Task: estimate the MS-B86bl result for double perovskite Cs₂AgAsCl₆ (lattice parameters set to Cs₂AgSbCl₆ values).
Answer: calculated band-gap energy 1.69 eV

Task: estimate the SevenNet-0+D3(BJ) (machine-learned potential) result for carbon dioxide [R3̄m].
Answer: bulk modulus B 15 GPa
Experiment gives CO2 (Pa-3) a bulk modulus of 6.35 GPa (150 K, adiabatic).

Q: What does MACE-MPA-0 (machine-learned potential) give for Nb7 Ru1 [Im3̄m] (+4.5% uniaxial strain parallel to [001])?
A: The elastic strain energy is 26.82 meV/atom and the uniaxial tensile stress (negative in compression) is 10.62 GPa.

Task: estimate the r2SCAN+SOC result for Ga1 Hf1 Pd1 [P6̄2m] (remark: doubtful).
Answer: D(E) averaged from about 0.2 eV below to about 0.2 eV above EF 0.302 states/eV per atom

Q: What does HSE06+D3(BJ) give for ordered Ti₀.₈Zr₀.₂S₂ [P3̄m1]?
A: The calculated lowest direct band-gap energy E_dir is 1.210 eV.

Q: What does MACE-MPA-0 (machine-learned potential) give for C1 N5 Nb3 Ti3 [P3m1]?
A: The bulk modulus B is 289 GPa.

Q: What does PBEsol+DMFT give for Al1 Mn1 Pd6 [P4/mmm]?
A: The highest long-lived on-site d-electron moment in the paramagnetic (PM) phase is 3.989 Bohr magnetons and the largest equal-time local magnetic moment of any d shell is 4.082 Bohr magnetons.

Q: What does r2SCAN+D3(BJ) give for Au2 H8 Sn1 [P1̄]?
A: The calculated density is 7.065 g/cm3, the average nearest-neighbor distance is 1.734 Å, the lattice parameter a is 4.585 Å, the b is 4.970 Å, the c lattice constant is 6.104 Å and the average distance from the H site to the atoms in its nearest-neighbour shell is 1.829 Å.